Formula & Symmetry & Theory & Remark & Formation enthalpy [eV per atom] \\
\hline
tetragonal Sn8PbGe & P4/m, #83 & HSE06 & - & 0.19 \\
trigonal Sc2NiGa3 & P3m1, #156 & r2SCAN & - & -0.67 \\
monoclinic BeCuGaSe3 & Cm, #8 & r2SCAN+SOC & - & -0.67 \\
cubic MgNbCu4 & F-43m, #216 & HSE06 & doubtful: it includes the strain energy of another functional's geometry & 0.15 \\
tetragonal Ni6SnAs & P4/mmm, #123 & PET-OMat-S (machine-learned potential) & - & -0.17 \\
monoclinic Sn2Ge3Se6 & C2, #5 & HSE06 & - & -0.24 \\
KC & Immm & MACE-MPA-0 (machine-learned potential) & - & 0.17 \\
trigonal LiAlSe2 (lithium aluminum selenide) & P-3m1, #164 & PBEsol & - & -1.05 \\